{"formula": "BeCdSnO4", "sg": "P-42c", "xc": "MACE-MPA-0 (machine-learned potential)", "formation enthalpy [eV per atom]": -1.8}
{"formula": "CsGeSb", "sg": "P63mc", "xc": "TPSS", "formation enthalpy [eV per atom]": -0.3}
{"formula": "Cu2AlBSe4", "sg": "Ama2", "xc": "DFT (r2SCAN)", "formation enthalpy [eV per atom]": -0.4}
{"formula": "MgCd3Zn2O6", "sg": "Cm", "xc": "DFT (r2SCAN)", "formation enthalpy [eV per atom]": -1.6}
{"formula": "Mn2CrSi", "sg": "I4/mmm", "xc": "DFT (r2SCAN)", "remark": "doubtful: it relaxed to a cell whose proportions differ from the given one's by over 8%", "formation enthalpy [eV per atom]": -0.1}
{"formula": "AsS", "sg": "F-43m", "measured": "AsS (realgar (β)): formation enthalpy -30.9 kJ/mol (298 K)", "xc": "PBEsol+D3", "remark": "doubtful: it includes the strain energy of another functional's geometry", "formation enthalpy [eV per atom]": 0.4}
{"formula": "Ni3AuSn3", "sg": "Cm", "xc": "DFT (PBEsol)", "formation enthalpy [eV per atom]": -0.2}
{"formula": "NaCrSe2", "sg": "R-3m", "xc": "WC", "formation enthalpy [eV per atom]": -0.8}
{"formula": "Rb2KNaCu2P2", "sg": "Pm", "xc": "DFT (PBEsol)", "formation enthalpy [eV per atom]": -0.3}
{"formula": "InTiTe2", "sg": "P4/mmm", "xc": "mBEEF", "formation enthalpy [eV per atom]": -0.4}
{"formula": "MgLaNi2Al2", "sg": "P-3m1", "xc": "hybrid DFT (HSE06)", "remark": "doubtful: it includes the strain energy of another functional's geometry", "formation enthalpy [eV per atom]": -0.5}
{"formula": "TaTi2Mo13", "sg": "P4/mmm", "xc": "PET-MAD-S 1.6 (machine-learned potential)", "formation enthalpy [eV per atom]": -0.1}
{"formula": "BaSrAg2Sb2", "sg": "P-3m1", "xc": "DFT (r2SCAN)", "formation enthalpy [eV per atom]": -0.9}
{"formula": "Ta5Al6", "sg": "Cmmm", "xc": "DFT (PBEsol)", "formation enthalpy [eV per atom]": -0.2}
{"formula": "BaAuSeF", "sg": "P4/nmm", "xc": "DFT-LDA", "formation enthalpy [eV per atom]": -2.0}
{"formula": "TaW5Cr", "sg": "Fmm2", "xc": "MACE-MPA-0 (machine-learned potential)", "formation enthalpy [eV per atom]": 0.0}